First-principles data

Crystal, Symmetry, System, Method, Remark, Result
Y2SnC, #194, -, LDA (VWN), -, density of states N(E) averaged over approximately E_F ± 0.2 eV 0.387 states/eV per atom
Sc3Hf2N4, #166, [0001] axis strained uniaxially by -0.5%, HSE, -, V/N 12.8 Å^3/atom
NbSnPtS6, #156, -, HSE, doubtful: it includes the strain energy of another functional's geometry, ΔH_f -0.61 eV per atom
HfTiNi, #62, -, HSE12s, -, V/N 16.5 Å^3/atom
Rb2PbCl4, #12, -, GGA-PBEsol, -, V/N 31.7 Å^3/atom
TiCrIrZn, #216, parallel spins, AM05, -, density of states N(E) averaged over approximately E_F ± 0.4 eV 0.427 states/eV per atom; spin polarisation in the vicinity of the Fermi level -58.57 %; maximum atom-resolved spin moment 2.664 Bohr magnetons
β-cobalt metal, -, [001] axis strained uniaxially by -3%, EAM (force field), -, strain energy 4.614 meV atom⁻¹; uniaxial stress σ (positive in tension) -4.005 GPa
NbW3Se5Te3, #156, -, optB88-vdW, -, density of states N(E) averaged over approximately E_F ± 0.4 eV 0.262 states/eV per atom